[r²SCAN] monoclinic Cu2B2TeS3(210) in C2, monoclinic: surface formation energy = 0.34 J m-2
[r²SCAN] tetragonal MnGe2(110) in I4/mcm, tetragonal: surface formation energy = 0.99 J m-2
[r²SCAN] trigonal Mg2SiO4(11-22) in P-3m1, trigonal: surface formation energy = 1.72 J m-2
[r²SCAN] tetragonal OsAl3(110) in P42/mnm, tetragonal: surface formation energy = 1.89 J m-2
[r²SCAN] triclinic Co13Ir2(11-2) in P-1, triclinic: surface formation energy = 2.28 J m-2
[r²SCAN+rVV10] NiAs-type TiSb(20-23): surface formation energy = 1.28 J m-2
[r²SCAN+rVV10] rhombohedral Zr2GeTe(0001) in R3m, rhombohedral: surface formation energy = 1.35 J m-2
[r²SCAN+rVV10] chalcopyrite CdSnP2(211): surface formation energy = 0.86 J m-2